Computed values

gaseous SiCl3I, name: trichloroiodosilane | binary-encounter-Bethe (BEB) theory on Hartree-Fock orbitals with an ωB97M-V threshold (remark: not checked against measurements) | total EI cross section (100 eV): 15.4 Å² | total EI cross section (200 eV): 11.7 Å² | total EI cross section (500 eV): 6.58 Å² | total EI cross section (1000 eV): 3.92 Å²